{"compound": "Pt3Ir3Zr10", "space_group": "P-62m", "method": "r2SCAN", "R at λ = 450 nm [%]": 49, "R at λ = 550 nm [%]": 56, "R at λ = 633 nm [%]": 56, "R at λ = 650 nm [%]": 56}
{"compound": "CaIr2Zn3", "space_group": "Cmcm", "method": "r2SCAN", "R at λ = 450 nm [%]": 43, "R at λ = 550 nm [%]": 49, "R at λ = 633 nm [%]": 53, "R at λ = 650 nm [%]": 54}
{"compound": "Zn9Au2Ba", "space_group": "I41/amd", "method": "r2SCAN", "R at λ = 450 nm [%]": 65, "R at λ = 550 nm [%]": 67, "R at λ = 633 nm [%]": 65, "R at λ = 650 nm [%]": 65}
{"compound": "SnZr5", "space_group": "P-62m", "method": "r2SCAN", "R at λ = 450 nm [%]": 56, "R at λ = 550 nm [%]": 57, "R at λ = 633 nm [%]": 62, "R at λ = 650 nm [%]": 62}
{"compound": "Pt6Pd6Sr", "space_group": "Immm", "method": "r2SCAN", "R at λ = 450 nm [%]": 60, "R at λ = 550 nm [%]": 64, "R at λ = 633 nm [%]": 67, "R at λ = 650 nm [%]": 69}
{"compound": "NiNbBiSe3", "space_group": "P21/m", "method": "r2SCAN", "R at λ = 450 nm [%]": 38, "R at λ = 550 nm [%]": 42, "R at λ = 633 nm [%]": 44, "R at λ = 650 nm [%]": 43}
{"compound": "BaNi3P3", "space_group": "Pm-3n", "method": "r2SCAN", "R at λ = 450 nm [%]": 57, "R at λ = 550 nm [%]": 65, "R at λ = 633 nm [%]": 73, "R at λ = 650 nm [%]": 74}
{"compound": "titanium ditelluride", "space_group": "R-3m", "method": "r²SCAN+rVV10", "R at λ = 450 nm [%]": 33, "R at λ = 550 nm [%]": 33, "R at λ = 633 nm [%]": 26, "R at λ = 650 nm [%]": 26}
{"compound": "Mo3Cu2YbO12", "space_group": "P21/m", "method": "r²SCAN+U", "R at λ = 450 nm [%]": 17, "R at λ = 550 nm [%]": 15, "R at λ = 633 nm [%]": 18, "R at λ = 650 nm [%]": 18}
{"compound": "NiSr2B10", "space_group": "Pbam", "method": "r2SCAN", "R at λ = 450 nm [%]": 39, "R at λ = 550 nm [%]": 47, "R at λ = 633 nm [%]": 46, "R at λ = 650 nm [%]": 46}
{"compound": "Sc2PdIn", "space_group": "P4/mmm", "method": "r2SCAN", "R at λ = 450 nm [%]": 39, "R at λ = 550 nm [%]": 46, "R at λ = 633 nm [%]": 49, "R at λ = 650 nm [%]": 50}
{"compound": "zirconium diarsenide", "space_group": "Pnma", "method": "r2SCAN", "R at λ = 450 nm [%]": 52, "R at λ = 550 nm [%]": 51, "R at λ = 633 nm [%]": 50, "R at λ = 650 nm [%]": 49}
{"compound": "Ca3Ba2Si7", "space_group": "P-62m", "method": "r2SCAN", "R at λ = 450 nm [%]": 43, "R at λ = 550 nm [%]": 38, "R at λ = 633 nm [%]": 33, "R at λ = 650 nm [%]": 34}
{"compound": "CuFeTi4", "space_group": "P4/mmm", "method": "r2SCAN", "R at λ = 450 nm [%]": 56, "R at λ = 550 nm [%]": 58, "R at λ = 633 nm [%]": 60, "R at λ = 650 nm [%]": 59}
{"compound": "Al4Pd4Sr3", "space_group": "Immm", "method": "r2SCAN", "R at λ = 450 nm [%]": 48, "R at λ = 550 nm [%]": 49, "R at λ = 633 nm [%]": 59, "R at λ = 650 nm [%]": 60}
{"compound": "Sn2Au3La", "space_group": "Immm", "method": "r2SCAN", "R at λ = 450 nm [%]": 54, "R at λ = 550 nm [%]": 61, "R at λ = 633 nm [%]": 67, "R at λ = 650 nm [%]": 68}